Simulation summary

crystal & symmetry & method & average volume per atom [A^3/atom] \\
\hline
ordered PtS$_{0.5}$Se$_{1.5}$ & P2/m & PBE+D3(BJ) & 19.2 \\